crystal  space group  system  method  remark  result
Cu_3 cluster on the bare buckled-dimer Ge(100) surface in its p(2×2) cell  -  lowest form found, unreacted with the surface  rev-vdW-DF2  the same calculation in r2SCAN+rVV10 missed its lab check; an atom lies within the surface; may include a change of the surface itself  energy released per atom when isolated adatoms aggregate into the cluster (positive if exothermic) 0.41 eV; energy to remove one atom from the cluster as an isolated adatom 0.44 eV
Ru_2 cluster supported on a MoS<sub>2</sub> monolayer  -  unreacted with the surface  GGA-PBEsol  the same calculation in r2SCAN+rVV10 missed its lab check; a much lower form may have been missed; rests on an intact structure that is metastable against reacting with the surface  energy of the heaped or upright form less the flat-lying form 2.51 eV
polar orthorhombic (Pca21) Hf<sub>0.5</sub>Zr<sub>0.5</sub>O<sub>2</sub> with La on 6.25% of the cation sites and compensating vacancies on 1.56% of the O sites  -  (001) film at -2% biaxial strain, one quasi-random Hf15Zr15La2O63 cell  r2SCAN+rVV10  -  V per cation 33.27 Å³; average polar distortion amplitude per anion, measured from the fluorite positions 0.297 angstrom; σ<sub>∥</sub> (mean in-plane stress, tensile positive) -8.9 GPa
cubic RhAl (rhodium aluminide)  No. 221  Mn_Al at the (110) APB, with a shift of 1/2[1-11], after sliding sideways from the ideal structure  RPBE on r2SCAN geometries  not checked against measurements  E<sub>seg</sub> at the site nearest the fault plane, negative for binding 0.235 eV; minimum segregation energy among sites near the fault, negative if attractive 0.154 eV
a-InGaO (In:Ga = 1:1)  -  O atom (neighbours In at 2.07 Å (which has 5 O), In at 2.07 Å (6 O), In at 2.08 Å (6 O)), defect-free, quenched sample 2, 1 eV broadening, energy scale calibrated to ZnO's measured peak  r2SCAN with half a core hole  not checked against measurements; a learned potential made the glass  σ<sub>peak</sub> (O K-edge absorption, 1st of 2 peaks) 1.03 Mb; σ<sub>peak</sub> (O K-edge, 2nd of 2 peaks) 1.19 Mb
the reaction P2* → 2 P* on Si-terminated PtSi(011) (axes b < a < c)  -  -  harmonic transition-state theory on optB88-vdW//rev-vdW-DF2  the same calculation in rev-vdW-DF2 missed its lab check on barriers  base-10 logarithm of the forward reaction rate constant in s⁻¹ at 200 °C 5.2; base-10 logarithm of the forward reaction rate constant in s⁻¹ at 300 °C 6.6; base-10 logarithm of the forward reaction rate constant in s⁻¹ at 400 °C 7.6; log10 of the reverse rate constant in s⁻¹ at 300 °C, per site at unit coverages 11.8
BCl<sub>2</sub>(NH<sub>3</sub>)⁺ formation from gas-phase BCl<sub>3</sub>(NH<sub>3</sub>) (e⁻ + BCl<sub>3</sub>(NH<sub>3</sub>) → BCl<sub>2</sub>(NH<sub>3</sub>)⁺ + Cl + 2e⁻)  -  -  r2SCAN-D4//ωB97X-D3(BJ)  not checked against measurements  thermodynamic threshold (T = 0 K) 10.52 eV
gaseous In(OiPr)  -  name: isopropoxoindium  ωB97M-V//ωB97X-D3(BJ)  -  weight of O-centered 2p orbitals in the vertical-ionization hole orbital 51 %; weight of In-centered 5s orbitals in the vertical-ionization hole orbital 22 %; weight of In-centered 5p orbitals in the vertical-ionization hole orbital 10 %; weight of C-centered 2p orbitals in the vertical-ionization hole orbital 8 %; weight of H-centered 1s orbitals in the vertical-ionization hole orbital 4 %; RMS radius of the orbital vacated by vertical ionization 2.0 angstrom